Within G₀W₀@r2SCAN, with spin-orbit coupling where it matters, averaged at 300 K, over all directions, ZnAl2GeN4 in Pmn21 (start: r²SCAN, carriers: holes) is found to have an avg. m_h* at the G0W0 level of 1.92 m_0.